detailed balance with unit sticking on rev-vdW-DF2 run on BH3 adsorbed on Ru(10-15) (remark: this method missed its lab check on binding energies) finished: base-10 logarithm of the desorption rate constant in s⁻¹ at 200 °C = -15.0, base-10 logarithm of the desorption rate constant in s⁻¹ at 300 °C = -9.5, base-10 logarithm of the desorption rate constant in s⁻¹ at 400 °C = -5.7
DFT-PBEsol run on Cl-terminated Si(110), band of the Si-Cl stretch of Cl bonded to Si (one mode per cell) at the reacting site before the step SiCl2(g) + Cl* → SiCl3* (at a surface Si atom), cell covering 1.3 square nanometres (remark: not checked against measurements; rough, from few k-points) finished: IIR per cell (in-plane, x + y) = 7.5 km/mol
LAK ΔSCF on r2SCAN geometries run on amorphous In-Zn oxide (In:Zn = 2:1), Zn atom (with a share of the trapped electrons; neighbours O at 2.02, 2.04 and 2.11 Å; nearest metal In at 2.65 Å; 3.28 Å from the defect) at interstitial H (charge -1; as a hydroxyl; nearest metals In at 2.5 Å, Zn at 2.6 Å, In at 2.7 Å, In at 2.9 Å and In at 2.9 Å) (remark: not checked against measurements; a learned potential made the glass; it may ionize in a larger cell; metals trap two of the electrons, and in HSE06 such forms are almost never as stable as charge +1; includes a lasting rearrangement of the glass; without the cell's charged background, about 0.2 eV higher per unit of positive charge) finished: zinc 2p core-level binding energy minus its mean value in the film without defects = -0.01 eV
ωB97X-D3(BJ) run on gas-phase reaction Si(CH3)3(NHSi(CH3)3) + Si(NH2)(OSiH3)3 → Si(CH3)3(NHSi(OSiH3)3) + Si(CH3)3(NH2), second reactant: a molecular model of an amino group on oxide; surface modeled: silicon oxynitride finished: ΔS of reaction at 1 bar and 298 K = -8.9 J/(mol K), zero-point energy correction to the reaction enthalpy = 0.0 kJ mol⁻¹
PBEsol ΔSCF on r2SCAN+rVV10 geometries run on O-covered Mo(110) (0.50 ML, threefold sites, 2×1), surface Mo atom (bonded to 2 O and 10 Mo, and to N of the adsorbate; 1.0 Å below the adsorbate-free surface's top heavy atom) beside reacted Hf(NMe2)4 (split into C6H18HfN3 (on Mo and O) and C2H6N (on Mo)), adsorption density 0.89 nm⁻² (remark: its lab check passed, but had no case like this; other products may be lower) finished: binding energy of the Mo 3d5/2 photoemission line (zero at the Fermi level, calibrated using one measured line) = 228.35 eV, Mo 3d5/2 chemical shift referenced to the substrate's own Mo 3d5/2 line = 0.46 eV
r2SCAN on r2SCAN+rVV10 geometries run on pristine surface of amorphous InGaZnO₄, intact adsorbed CF2, adsorption density 0.86 nm⁻² (remark: one small patch, and a learned potential made the glass; at best metastable, as a reacted form is lower; a bond of the surface opens) finished: vacuum level (VL) shift due to the adsorbate, referenced to the adsorbate-free surface = 0.35 eV
DD-r2SCAN run on polar orthorhombic HfO₂ (Pca2₁), carbon–vacancy complex (C_{O}–V_{O}), energetically preferred configuration in each charge state (remark: not checked against measurements) finished: minimum principal component of the elastic dipole tensor, charge state -2, Fermi level at the valence band maximum (positive for expansion) = 5.3 eV, second-largest principal value of the elastic dipole tensor Pij at q = -2 with the Fermi level at the valence band edge (positive sign for expansion) = 8.0 eV, P_max(q = -2, EF = E_VBM), largest eigenvalue of the elastic dipole tensor (positive = expansion) = 14.6 eV
DFT-PBEsol run on antipolar orthorhombic Pbca Hf₀.₅Zr₀.₅O₂ with a cerium cation fraction of 12.5%, σ = 0, single SQS configuration, Hf₁₄Zr₁₄Ce₄O₆₄ (remark: not checked against measurements) finished: calculated energy gap (counting any defect levels) = 2.13 eV
HSE06 ΔSCF on r2SCAN+rVV10 geometries run on β-Si3N4(0001) with 6.0 F and 6.0 NH per nm², C atom (in C4H10AlO; bonded to 3 H and C; one of 2 alike) of reacted AlMe2(OiPr) (split into C4H10AlFO (with F from the slab, on F) and CH3 (on Si)), adsorption density 0.67 nm⁻² (remark: not checked against measurements; other products may be lower) finished: C 1s core-level shift with respect to C bound to 3 H and one C in gas-phase dimethylaluminum isopropoxide (DMAI) = -0.82 eV
r2SCAN+rVV10 run on amorphous SiO₂ with 4.1 OH per 100 Å² of surface, reaction O-H* + Hf(MeCp)2Me(OMe) → O-Hf(MeCp)2(OMe)* + CH4 (Hf(MeCp)2Me(OMe) = methoxo(methyl)bis(methylcyclopentadienyl)hafnium), cell footprint 1.45 nm² (remark: not checked against measurements; one patch of a glass that a learned potential made; the reference surface relaxed to a lower form; the slab has a lower form) finished: reaction energy including product desorption, relative to the separated reactants = -2.88 eV
HSE06 on r2SCAN geometries run on In-substituted SiGe (F-43m, Ge-site dopant fraction 6.25%, dopant concentration 1.5×10²¹ cm⁻³), ordered alloy, neutral dopants in a periodic supercell, undoped r2SCAN lattice parameters, without SOC (remark: this method missed its lab check) finished: calculated doped-minus-undoped band gap difference using the host-like band edges = -0.170 eV
DFT-HSE06 run on zinc-blende GaP (F-43m), silicon–vacancy complex (Si_{Ga}–V_{P}), energetically preferred configuration in each charge state (remark: the pair may not be bound; not checked against measurements) finished: (0/2+) thermodynamic transition level above the valence band edge = 0.86 eV, pressure coefficient of the (+2/0) transition level relative to the valence band maximum = -53 meV/GPa, pressure derivative of the (+2/0) level depth below the conduction-band minimum = 33 meV/GPa